Calculated properties

formula  space group  system  theory  result
In2Ca2Sr2N  I41/amd, tetragonal  (1 1 0)-oriented surface, 9.1 Å film  r2SCAN meta-GGA  vacuum work function 2.5 eV
Y6P5As  C2/m  (010) surface, 17.9 Å film  DFT (PBEsol)  vacuum work function 3.8 eV
BaSe3  Cmcm  (001) surface, 5.8 Å film  HSE06 hybrid DFT  IP 5.3 eV
Nb2ScSi2  P4/mbm, tetragonal  (1 0 0)-oriented surface, 13.7 Å film  SevenNet-l3i5 (machine-learned potential)  E_surf 2.0 J/m^2